Simulation summary

Q: What does r2SCAN+U+rVV10 give for Ta2MnF12 [P-1, No. 2]?
A: The VB effective density of states at 300 K is 2.2e+21 cm^-3, the valence-band separation Ev1 − Ev2 within the VBM spin channel is 0.09 eV and the magnitude of the VBM offset between spin channels is 2.81 eV.

Q: What does r2SCAN+U give for Mn4Ca4O11 [P21, No. 4]?
A: The ΔE_hull is 52 meV/atom and the D_calc is 4.36 g cm⁻³.